DFT results

[r2SCAN meta-GGA] Si: silicon with 3 B and 1 Ga added, and 3 Si removed, structure f10979: energy from the start = -0.85 eV